{"formula": "gallium on the silicon site near the interface of Si3N4 on polar-face GaN", "case": "4.0 Å into amorphous Si3N4 from interface 1 (Ga face, (0001), of GaN), site bonded to 4 N", "xc": "HISS", "remark": "one site in one model; a metastable level in HSE06; its rebonding leaves an atom further out short of a bond; involves a charge at which the stack's own anions bond to each other; the same calculation in HSE06 missed its lab check", "transition level above valence band of GaN (+1/0) [eV]": 1.67}
{"formula": "reaction MoCp2Cl2* → Mo(cyclo[CCHCHCHCH])CpCl2* + H* on Mo(110) precovered with 9.1 NH per nm²", "case": "simulation cell of 1.75 nm² in the surface plane", "xc": "r2SCAN+rVV10//rev-vdW-DF2", "remark": "the same calculation in rev-vdW-DF2 missed its lab check on clean surfaces' barriers; the layer has a lower arrangement that the search missed; the layer rearranges into a higher form than its reference, and a lower one may exist; the barrier may be too low, as DFT didn't follow the whole path; it binds differently on the clean surface", "energy of the transition state less that on the clean surface, both relative to the gas [eV]": 1.24}
{"formula": "rhombohedral barium titanium oxide", "case": "Pb-for-Ba substitution (Pb_Ba)", "xc": "r2SCAN meta-GGA", "Bader charge of the Pb atom (defect charge +2) [e]": 1.90, "Bader charge of the Pb atom (defect charge 0) [e]": 1.43}
{"formula": "gaseous BMe3(NHMe2)", "case": "name: (dimethylamine)trimethylboron", "xc": "G0W0@ωB97X-D3(BJ)//ωB97X-D3(BJ)", "binding energy of occupied level 1 (counted from the highest, with levels of like energy grouped) [eV]": 9.7, "binding energy of occupied level 2 (counted from the highest, with levels of like energy grouped) [eV]": 11.0, "binding energy of occupied level 3 (counted from the highest, with levels of like energy grouped) [eV]": 12.2, "binding energy of occupied level 4 (counted from the highest, with levels of like energy grouped) [eV]": 12.5, "binding energy of occupied level 5 (counted from the highest, with levels of like energy grouped) [eV]": 13.4, "binding energy of occupied level 6 (counted from the highest, with levels of like energy grouped) [eV]": 14.1}
{"formula": "short-circuited MIM structure (insulator: wurtzite AlN(0001), electrodes: WSi2(110))", "case": "8 cation planes thick, tetragonal WSi2 strained to fit the film, abrupt single-domain model, polarized from bottom to top, with one N vacancy in the outermost layer at the top interface, one per 75 Å², neutral cell", "xc": "r2SCAN+rVV10", "remark": "not checked against measurements; an electrode reconstructed", "vacancy formation energy (relative to N2 at 0 K, uncorrected) [eV]": 3.66, "number of electrons that the defect gives the bottom electrode's own atoms (Bader)": 0.02, "number of electrons that the defect gives the top electrode's own atoms (Bader)": 0.27}
{"formula": "sinoite (disilicon dinitride oxide)", "case": "N-on-O antisite adjacent to a N-on-O antisite (N_O–N_O), lowest-energy configuration for each charge state", "xc": "HSE06 hybrid DFT", "remark": "not checked against measurements", "lowest principal value of the elastic dipole (positive if it expands the crystal) (charge +2, Fermi level at the valence band top) [eV]": 1.9, "middle principal value of the elastic dipole (positive if it expands the crystal) (charge +2, Fermi level at the valence band top) [eV]": 3.0, "highest principal value of the elastic dipole (positive if it expands the crystal) (charge +2, Fermi level at the valence band top) [eV]": 15.8}
{"formula": "wurtzite aluminum nitride", "sg": "P6_3mc, No. 186", "case": "Re-for-Al substitution (Re_Al), charge -1, spin 5/2, about C3v symmetry, nucleus: Al with 4 N at 1.85 to 1.90 Å, 3.02 Å from the atom with the most spin, mean of 9 alike", "xc": "DD-PBE0 on HSE06 geometries", "quadrupole coupling eQVzz/h of ²⁷Al [MHz]": -3.83, "net spin on the atom (in its Voronoi cell) [electrons]": 0.043}
{"formula": "pristine (001) surface of β-Mo2N", "case": "ordered monolayer of the carboxylic acid C13H26O2 (R-COOH → RCOO* + ½ H2, R = dodecyl), 5.54 molecules/nm², 1 per cell", "xc": "rev-vdW-DF2", "remark": "this kind of calculation missed its lab check; r2SCAN+rVV10's magnetism here may be an artefact", "monolayer thickness (from the uncoated surface's top atom to the molecules', not counting H) [Å]": 16.6}
{"formula": "aluminum trifluoride", "case": "recoiling Al atom, α-AlF3 structure, struck atom bonded to 6 F, 176-atom cell, T = 0 K, recoil along [1 -0.81 -0.19 0.09] (four-index hexagonal axes), 38° off the nearest bond vector, passing 1.0 Å from the F atom 3.4 Å ahead, one 42.8 eV recoil run", "xc": "r2SCAN molecular dynamics", "number of vacant Al sites left": 0.00, "number of vacant F sites left": 1, "number of atoms left out of place (interstitial, shifted or on another element's site)": 2, "number of atoms that took a like atom's site": 0.00, "final distance of the struck atom from its site [Å]": 0.3}
{"formula": "zincblende ZnO with 4.17% Ge and 4.17% charge-compensating vacancies on the cation sublattice", "case": "cell and ions relaxed to zero stress, single Zn44Ge2O48 SQS cell", "xc": "r2SCAN+rVV10", "volume per cation site [Å³]": 23.33}
{"formula": "transition state of the gas-phase oxidative addition Rh(hfac)(CO) + HCl → RhH(hfac)Cl(CO)", "case": "singlet path, step 1 of 2; hfac: hexafluoroacetylacetonate", "xc": "ωB97X-D3(BJ)", "magnitude of the imaginary frequency [cm-1]": 355, "total Hirshfeld charge on the first reactant's atoms [e]": -0.11}
{"formula": "fifth transition state in the aqueous cleavage of the Ge-O bond of Ge(OH)F2-OSiH3 (a cluster model of SiGe's oxide) by OH⁻", "case": "3 further explicit waters, etchant at 1 mol/L, associative path; at this point: Ge-O breaks", "xc": "B3LYP-D4/C-PCM", "Ge-O distance (bond to the leaving group) [Å]": 2.730, "magnitude of the imaginary frequency [cm-1]": 48}
{"formula": "hydroxylated (0001) surface of hexagonal La2O3 with 10.0 OH groups per nm²", "case": "surface O atom (bonded to 2 H and 2 La; donating an H bond to O; 0.1 Å above the adsorbate-free surface's top heavy atom) beside reacted SiMe3Cl (split into C3H9Si (on O) and Cl (on La)), coverage 0.83 × 10¹⁴ cm⁻²", "xc": "r2SCAN on r2SCAN+rVV10 geometries", "remark": "one of several forms of this termination; the surface is metastable, as it has a lower form; other products may be lower; a little less sure, as it converged slowly", "Bader charge of O (with the core hole, counting its charge) [e]": -0.85}
{"formula": "bare monoclinic ZrO2(-111) slab", "case": "recoil ejection of O from the surface, highest-lying O (2 O-Zr bonds to the surface) kicked 25° from the outward normal at a random open azimuth, 1.33 nm² in-plane cell, 0 K", "xc": "PBEsol on r2SCAN geometries", "remark": "not checked against measurements", "frozen-atom removal energy (to take neutral O far away with every atom frozen) [eV]": 9.85}
{"formula": "F on O's site in amorphous In-Ga-Zn oxide (In:Ga:Zn = 3:1:1)", "case": "mean over sites", "xc": "r2SCAN meta-GGA", "remark": "a learned potential made the glass; not checked against measurements; the sites that gave a value needn't be typical; some of the neutral vacancies are shallow in r2SCAN, and may ionise in a larger cell", "Fermi level, counted upwards from the conduction band minimum, at which the ion takes two electrons and parts into a neutral O vacancy and a distant ion (charge +1) [eV]": 1.01}
{"formula": "a-Ga-Zn-O (cation ratio Ga:Zn = 1:2)", "case": "Zn atom (bonded to 4 O; 2.45 Å from the defect) at interstitial H (charge -1; as a hydroxyl; nearest metals Ga at 2.3 Å, Zn at 2.4 Å, Ga at 2.6 Å, Ga at 2.7 Å and Zn at 2.8 Å)", "xc": "r2SCAN meta-GGA", "remark": "such values missed their lab check; a learned potential made the glass; it may ionize in a larger cell; metals trap two of the electrons, and in HSE06 such forms are almost never as stable as charge +1", "quadrupole coupling C_Q of ⁶⁷Zn [MHz]": -22.0, "field-gradient asymmetry η": 0.56}
{"formula": "reaction in water in which HF and H3O⁺ jointly split the Ge–N bond of a GeF3-NHGe(OH)3 cluster mimicking an oxidized germanium nitride surface", "case": "associative route in 1 M pre-associated etchant with 3 extra explicit solvent waters, an alternative to the lowest-lying route located", "xc": "ωB97M-V/C-PCM//B3LYP-D4", "remark": "this method missed its lab check; rough, as a constrained structure stands in for a saddle", "Gibbs energy barrier at 25 °C (largest rise from the reactants or any minimum reached first) [kJ/mol]": 42.9}
{"formula": "gaseous GaC9H21S3 in the saturated vapor over solid Ga2(C3H7S)6 (C3H7S has SMILES CC(C)[S-])", "case": "molecular crystal, space group P-1, 1 formula unit per primitive cell, hypothetical packing copied from the Al analogue, an ordered model of a disordered crystal", "xc": "rev-vdW-DF2", "remark": "this method missed its lab check on differences between like compounds; melting and decomposition are ignored; this method overstates metal-organics' vapor pressures, on average over tenfold; this functional's sublimation energies depend on the pseudopotentials", "mole fraction (at the temperature where the vapor pressure is 1 Torr)": 0.82}
{"formula": "cubic zinc telluride", "case": "interstitial H adjacent to an Al-for-Zn substitution (H_i–Al_Zn), charge state 0, C_3v symmetry", "xc": "HSE06 at r2SCAN's lattice", "bond length Al-H (at the defect, 64-site cell, one k-point) [Å]": 1.610}
{"formula": "α-cristobalite SiO2(101) surface with 4.9 single silanol groups per nm²", "case": "band of the umbrella of CH3 bonded to Si (3 modes per cell) at the reacting site before the step O-SiMe3* + MgCp2 → O-Mg(C5H5)* + Si(C5H5)Me3 (earlier: SiMe3(NMe2) binds at O-H and loses NMe2 as HNMe2), lateral cell size 1.6 nm²", "xc": "r2SCAN+rVV10", "remark": "not checked against measurements", "infrared intensity (per cell, field normal to the surface) [km/mol]": 18}
{"formula": "Ta at the Σ13 (320)[001] STGB in fcc Cu", "case": "Γ = 1/0.69 atoms/nm²", "xc": "DFT (PBEsol)", "remark": "only its sign in r2SCAN was checked against measurements", "Rice-Wang change in the work of separation per solute atom (negative if embrittling) (solute at its most stable site on either fracture surface) [eV]": 0.44}
{"formula": "diamond cubic silicon", "sg": "Fd-3m, No. 227", "case": "interstitial Cl (Cl_i), charge 0, spin 1/2, about C2 symmetry, nucleus: Si with 4 Si at 2.36 Å, 5.04 Å from the atom with the most spin, mean of 2 alike", "xc": "r2SCAN on HSE06 geometries", "remark": "the cell is far too small for this state; sensitive to the k-mesh", "net spin on the atom (in its Voronoi cell) [electrons]": 0.004}
{"formula": "gaseous Zn(SiCl3)Cl", "case": "name: chloro(trichlorosilyl)zinc", "xc": "CCSD(T)//ωB97X-D3(BJ)", "remark": "not checked against measurements", "vertical ionization energy [eV]": 10.61, "adiabatic ionization energy [eV]": 9.95, "vertical electron affinity [eV]": 0.22, "adiabatic electron affinity [eV]": 1.25, "anion vertical detachment energy [eV]": 2.43}
{"formula": "amorphous Ga2O3", "case": "O atom (bonded to 4 Ga; 3.88 Å from the defect) at interstitial H (charge -1; as a hydroxyl; nearest metals Ga at 2.4 Å, Ga at 2.6 Å, Ga at 2.8 Å, Ga at 2.8 Å and Ga at 2.9 Å)", "xc": "HSE06 on r2SCAN geometries", "remark": "such values missed their lab check; a learned potential made the glass; metals trap two of the electrons", "quadrupole coupling C_Q of ¹⁷O [MHz]": 3.05}
{"formula": "a-Ga-Zn-O (cation ratio Ga:Zn = 1:1)", "case": "Zn atom (bonded to 4 O; 2.79 Å from the defect) at interstitial H (charge +1; as a hydroxyl; nearest metals Ga at 2.4 Å, Ga at 2.5 Å, Zn at 2.8 Å, Zn at 2.8 Å and Ga at 3.0 Å)", "xc": "HSE06 on r2SCAN geometries", "remark": "such values missed their lab check; a learned potential made the glass", "quadrupole coupling C_Q of ⁶⁷Zn [MHz]": 24.0}
{"formula": "amorphous La2Si2O7", "case": "reaction Si-O + HBr → Si-Br + H-O of one molecule with one Si-O bond, at one 1.66 Å bond picked for a low transition state, with the attacked Si bonded to 4 O, and the leaving O to 2 Si at an angle of 123° to the bond, with the molecule beside it, before it reacts", "xc": "r2SCAN+rVV10", "remark": "a learned potential made the glass; other bonds change too; the molecule is no longer intact at the start", "distance from the attacked Si to the leaving O [Å]": 1.74, "distance from the attacked Si to the molecule's Br [Å]": 3.31, "distance from the molecule's Br to the transferred H [Å]": 1.81, "distance from the leaving O to the transferred H [Å]": 1.05}
{"formula": "oxygen-transfer redox reaction CuI(g) + N2O(g) → CuOI(g) + N2(g)", "xc": "transition-state theory with Eckart tunneling on r2SCAN-D4//ωB97X-D3(BJ)", "remark": "the same calculation in ωB97M-V missed its lab check on rates; spin-contaminated; a lower saddle may exist; needs a change of spin, so may be far slower; a far lower saddle may exist", "log10 of the rate constant in cm³ molecule⁻¹ s⁻¹ (100 °C, singlet path, high-pressure limit)": -20.2, "log10 of the rate constant in cm³ molecule⁻¹ s⁻¹ (200 °C, singlet path, high-pressure limit)": -18.5, "log10 of the rate constant in cm³ molecule⁻¹ s⁻¹ (300 °C, singlet path, high-pressure limit)": -17.3, "log10 of the rate constant in cm³ molecule⁻¹ s⁻¹ (400 °C, singlet path, high-pressure limit)": -16.5}
{"formula": "fluorinated α-Al2O3(0001), with 15.3 F per nm²", "case": "ligand transfer F* + AlCl(CH3)2 → CH3* + AlFCl(CH3), which hands CH3 to a top Al atom (originally bonded to 3 O and 3 F; already with 1 CH3 in place of as many F), 1.37 nm² cell", "xc": "r2SCAN+rVV10", "remark": "other bonds change too", "zero-point correction to the activation barrier (from the adsorbed state) [eV]": -0.01, "zero-point correction to the transition-state energy (relative to the separated reactants) [eV]": 0.00}
{"formula": "amorphous In-Zn oxide (In:Zn = 5:1)", "case": "O atom (bonded to 3 In and 1 Zn at 1.92 to 2.22 Å), defect-free, quenched sample 4", "xc": "HSE06 on r2SCAN geometries", "remark": "such values missed their lab check; a learned potential made the glass", "quadrupole coupling C_Q of ¹⁷O [MHz]": -2.18}
{"formula": "tungsten mononitride", "sg": "Pm-3m, No. 221", "case": "Be-for-N substitution (Be_N), element-rich limits at μi = μi(pure element) or where a vacancy formation energy reaches zero, other compounds neglected", "xc": "optB86b-vdW on r2SCAN geometries", "remark": "not checked against measurements", "solution energy (W-rich, Be from bulk Be) [eV]": 0.93, "solution energy (N-rich, Be from bulk Be) [eV]": 2.02}
{"formula": "the reaction Ru(cyclo[CCHCHCHCH])(C2H5)(CO)2* → Ru(C2H5)(CO)2* + cyclo[CCHCHCHCH]* on Ru(10-11)", "xc": "harmonic transition-state theory on rev-vdW-DF2", "remark": "this method missed its lab check on barriers; a ligand is bound by another atom than usual; an adsorbate's ring lies on the surface, and has nearly left its metal", "log10 of the forward rate constant in s⁻¹ (200 °C)": 5.0, "log10 of the forward rate constant in s⁻¹ (300 °C)": 6.6, "log10 of the forward rate constant in s⁻¹ (400 °C)": 7.8}
{"formula": "clean Ta(110) single-crystal surface", "case": "ordered monolayer of the phosphonic acid C8H19O3P (R-PO(OH)2 → RPO3* + H2, R = octyl), 4.35 molecules/nm², 1 per cell", "xc": "optB88-vdW on rev-vdW-DF2 geometries", "remark": "this kind of calculation missed its lab check; such changes were mostly too negative; noisy by about 0.05 eV", "change in work function on coating [eV]": -2.13}